{"compound": "4H-SiC", "system": "complex formed by a B dopant on a C site and a Si-site vacancy, on the hexagonal site of C and the hexagonal site of Si, net spin 0 μB at charge +1 and 1 μB at charge 0", "method": "HISS", "remark": "one charge is never the lowest (negative U); the same atoms are lower as another defect; the spin is unsure; it has rearranged away from the named sites; such values missed their lab check", "vertical photoluminescence energy for electron capture at charge +1 [eV]": 0.52, "Franck-Condon photoionization energy for electron release from charge 0 [eV]": 1.73, "vertical PL energy, valence band hole captured by the defect at q = 0 [eV]": 1.95, "vertical optical ionization energy, hole to the valence band, initial charge state +1 [eV]": 3.16}
{"compound": "monoclinic HfO2", "space_group": "P21/c", "system": "Sn on Hf's site next to interstitial Li, net spin 0 μB at charge +1 and 1 μB at charge 0", "method": "DD-r2SCAN", "remark": "one charge is never the lowest (negative U); the host also self-traps holes; such values missed their lab check", "vertical PL energy, valence band hole captured by the defect at q = 0 [eV]": 3.62}
{"compound": "β-Si3N4", "system": "Tc dopant on a Si site, net spin 0 μB at charge -1 and 1 μB at charge -2", "method": "HISS", "remark": "such values missed their lab check", "vertical photoluminescence energy for electron capture at charge -1 [eV]": 0.57, "Franck-Condon photoionization energy for electron release from charge -2 [eV]": 2.35, "vertical PL energy, valence band hole captured by the defect at q = -2 [eV]": 4.28, "vertical optical ionization energy, hole to the valence band, initial charge state -1 [eV]": 6.06}